First-principles data

Task: estimate the r²SCAN+rVV10 result for a gain peak (mostly the antisymmetric deformation of CH3 bonded to N) in the infrared difference spectrum (after less before, reacting groups only, field normal to the surface, 20 cm-1 line width) of the step Ta(NMe2)5 → Ta(NMe2)4* + NMe2* on clean (0001) surface of ruthenium (cell area 1.0 nm²) (remark: not checked against measurements; the product may have lower forms).
Answer: infrared intensity gained (per cell, as that of one line of the same height) 5.5 km/mol

Q: What does r²SCAN+rVV10 give for a gain peak (mostly the O-H stretch of hydrogen-bonded OH bonded to Si; the higher in wavenumber of 2 such) in the infrared difference spectrum (after less before, reacting groups only, field normal to the surface, 20 cm-1 line width) of the step O-H* + SiMe3(NEt2) → O-SiMe2(NEt2)* + CH4 on a-SiO2 (4.1 OH/nm²) (cell area 1.5 nm²) (remark: not checked against measurements; one small patch, and a learned potential made the glass; the product may have lower forms)?
A: The infrared intensity gained (per cell, as that of one line of the same height) is 13 km/mol.

Task: estimate the r²SCAN+rVV10 result for a gain peak (mostly the O-H stretch of weakly hydrogen-bonded OH bonded to Ga) in the infrared difference spectrum (after less before, reacting groups only, field normal to the surface, 20 cm-1 line width) of the step O-HfCl3* + H2O → O-HfCl2(OH)* + HCl (earlier: HfCl4 binds at O-H and loses Cl as HCl) on amorphous InGaZnO4 with 6.9 OH per nm² (1.2 nm² cell) (remark: not checked against measurements; one small patch, and a learned potential made the glass; other bonds also changed, which the equation doesn't show; the product may have lower forms).
Answer: infrared intensity gained (per cell, as that of one line of the same height) 22 km/mol

Q: What does r²SCAN+rVV10 give for a gain peak (mostly the Si-H stretch of SiH bonded to three Si) in the infrared difference spectrum (after less before, reacting groups only, field normal to the surface, 20 cm-1 line width) of the step Si-H* + MoOCl4 → Si-MoOCl3* + HCl on Si(100)-(2×1):H with one H bonded to each Si of every dimer (cell area 1.2 nm²) (remark: not checked against measurements; the product may have lower forms)?
A: The infrared intensity gained (per cell, as that of one line of the same height) is 1.5 km/mol.

Q: What does r²SCAN+rVV10 give for a gain peak (mostly the symmetric C-H stretch of CH3 bonded to C) in the infrared difference spectrum (after less before, reacting groups only, field normal to the surface, 20 cm-1 line width) of the step N-H* + Mo(NtBu)2(NMe2)2 → N-Mo(NtBu)2(NMe2)* + HNMe2 on β-Si3N4(0001) with 6.0 NH2/nm² and 6.0 NH/nm² (cell area 1.5 nm²) (remark: not checked against measurements; the product may have lower forms)?
A: The infrared intensity gained (per cell, as that of one line of the same height) is 44 km/mol.

Q: What does r²SCAN+rVV10 give for a gain peak (mostly the antisymmetric C-H stretch of CH3 bonded to N; the higher in wavenumber of 2 such) in the infrared difference spectrum (after less before, reacting groups only, field normal to the surface, 20 cm-1 line width) of the step SiMe3* → SiMe2* + Me* (earlier: SiMe3(NMe2) dissociates at its bond to NMe2) on clean (111) surface of aluminum (cell area 1.1 nm²) (remark: not checked against measurements; the product may have lower forms)?
A: The infrared intensity gained (per cell, as that of one line of the same height) is 2.3 km/mol.

Task: estimate the r²SCAN+rVV10 result for a gain peak (mostly the umbrella of CH3 bonded to C; the highest in wavenumber of 3 such) in the infrared difference spectrum (after less before, reacting groups only, field normal to the surface, 20 cm-1 line width) of the step ZnEt2 → ZnEt* + Et* on bare Mo(110) (1.1 nm² cell) (remark: not checked against measurements; the product may have lower forms).
Answer: infrared intensity gained (per cell, as that of one line of the same height) 2.3 km/mol